crystal	space group	system	method	lowest optical phonon at the zone centre (negative if imaginary) [cm⁻¹]
trigonal MnO3Zn2	#164	-	rigid-ion Morse (force field)	127.2
hexagonal AuLaPb	#186	+0.75% shear deformation between [1-100] and [0001]	PBEsol	55.55
orthorhombic AlNNb3	#63	-	PET-MAD-S 1.6 (machine-learned potential)	114.3
cubic PdRuTi6	#200	-	LDA	37.63